Simulation summary

non-crystalline InGaZnO4 formed by cooling at 270 kelvin per picosecond, Ga atom (bonded to 6 O at 1.89 to 2.16 Å), defect-free, quenched sample 8 | HSE06 on r2SCAN geometries (remark: such values missed their lab check; a learned potential made the glass) | quadrupole coupling C_Q of ⁷¹Ga: -7.4 MHz
gaseous BBrI2, name: bromodiiodoborane | PBE0-D3(BJ)//ωB97X-D3(BJ) (remark: not checked against measurements) | adiabatic ionization energy (the cation is rearranged): 9.15 eV | vertical electron affinity: 0.87 eV | adiabatic electron affinity: 1.26 eV | anion vertical detachment energy: 2.05 eV
alpha-quartz SiO2, C–P complex (C_O–P_Si), charge 0, spin 1/2, about C1 symmetry, nucleus: O with 2 Si at 1.61 to 1.63 Å, 2.81 Å from the atom with the most spin | HSE06 | principal ¹⁷O hyperfine value (smallest in size): -0.25 MHz | principal ¹⁷O hyperfine value (middle in size): -0.34 MHz | principal ¹⁷O hyperfine value (largest in size): -13.1 MHz | core-polarization part of the isotropic ¹⁷O hyperfine coupling: 3.27 MHz
a-In–Ga–Zn–O with cation ratio In:Ga:Zn = 1:1:2, Zn atom (neighbours O at 1.90, 1.96, 1.99 and 2.13 Å; nearest metal Ga at 2.72 Å; 2.5 Å from the defect) at interstitial H (charge +1; as a hydroxyl; nearest metals In at 2.5 Å, Zn at 2.5 Å, In at 2.7 Å, In at 2.7 Å and Zn at 2.7 Å) | HSE06 on r2SCAN geometries (remark: such values missed their lab check; a learned potential made the glass) | quadrupole coupling C_Q of ⁶⁷Zn: -21.6 MHz | field-gradient asymmetry η: 0.29
monoclinic (P21/c) ZrO2 where Al and Ga occupy 3.12% and 3.12% of the cation sites and compensating vacancies occupy 1.56% of the O sites, stress-free, one quasi-random Zr30AlGaO63 cell | PBEsol (remark: not checked against measurements) | shortest edge of the pseudocubic cell: 5.125 Å | middle edge of the pseudocubic cell: 5.172 Å | longest edge of the pseudocubic cell: 5.302 Å
wurtzite-structure GaN containing 4.17 at.% magnesium and 4.17 at.% silicon relative to total cations, stress-free, one quasi-random Ga44Mg2Si2N48 cell, single domain | r2SCAN+rVV10 | clamped-ion piezoelectric constant e33: -0.83 C/m² | internal-strain part of the piezoelectric constant e33: 1.65 C/m² | clamped-ion elastic constant C33: 465 GPa
amorphous WO3 with 4.1 × 10¹⁴ OH/cm² (model of W native oxide), reaction O-H* + RuCp2 → O-Ru(C5H5)* + CpH (RuCp2 = bis(cyclopentadienyl)ruthenium), 1.46 nm² cell | r2SCAN+rVV10 (remark: this method missed its lab check on barriers; an approximate top, which may be no true saddle; one patch of a glass that a learned potential made) | activation barrier (from the adsorbed state): 1.15 eV | transition-state energy (relative to the separated reactants): 0.15 eV
the reaction Co(CO)(NO)* → Co(CO)* + NO* on Si-terminated CoSi2(111) | optB88-vdW//rev-vdW-DF2 (remark: this method puts whole depositions too far uphill) | reaction energy (each species adsorbed separately): -0.09 eV